DFT results

Compound, Symmetry, System, Theory, Remark, Static permittivity
Cd₂GaNaS₄, I4̄2m, -, r²SCAN, -, 8.2
CaInGaTe2S2, P1, -, r²SCAN, -, 11.5
NiO₆SeSr, P312, external pressure of 6 GPa, LDA, doubtful, 10.3
In₃O₆Sc, R3̄, keeping the Y₃ScO₆ lattice, r2SCAN+D3(BJ), -, 17.6
2H-CuO₂Y, -, +1.6% axial strain along [0001] at fixed cross-section, r2SCAN+D3(BJ)-ATM, -, 10.4
Mg₃SeTe₃Zn, Cm, -, PBEsol, -, 8.8
C₆Ca₃Mg, Pm, -, r²SCAN, -, 11.6
brownmillerite-type In₂O₅Sr₂, -, uniaxial strain ε = +1.6% along [100], PBEsol, doubtful, 14.4